| crystal | space group | method | result |
|---|---|---|---|
| TlMo3Se3 | P6_3/m | r2SCAN meta-GGA | net magnetization 0.00 Bohr magnetons per atom |
| GdZr6VO16 | P1 | r2SCAN meta-GGA | ρ 5.87 g/cm³; cohesive energy (E_coh) 7.22 eV/atom |
| MoB2S4 | P3m1 | HSE06 hybrid DFT | calculated minimum direct band gap 2.46 eV; bandgap calculated with spin–orbit coupling (SOC) 1.89 eV |
| Mg2In3S6 | P1 | HSE06 hybrid DFT | atomic volume 26.6 Å^3/atom |